Calculated properties

## aminated monoclinic HfO2(001), with 3.8 bridging NH2 and 3.8 bridging OH per nm², reaction N-H* + MoO2Cl2 → N-MoO2Cl* + HCl (first ligand exchange), 1.06 nm² surface cell
r²SCAN+rVV10 results
length of the new Mo-N bond in the product: 1.96 Å

## β-Si3N4(0001) with 6.0 NH2 and 6.0 NH per nm², reaction N-MoCl4* + N2H4 → N-MoCl3(NHNH2)* + HCl (co-reactant's ligand exchange; following N-H* + MoCl5 → N-MoCl4* + HCl; the grafted Mo is bonded to one N of the surface; one surface proton has also moved), 1.50 nm² cell
r²SCAN+rVV10 results
length of the new Mo-N bond in the product: 2.04 Å

## α-cristobalite SiO2(101) with 4.9 single silanols per nm², reaction O-MoOCl3* + NH3 → O-MoOCl2(NH2)* + HCl (co-reactant's ligand exchange; following O-H* + MoOCl4 → O-MoOCl3* + HCl; the grafted Mo is bonded to one O of the surface), 1.63 nm² cell
r²SCAN+rVV10 results
length of the new Mo-N bond in the product: 1.96 Å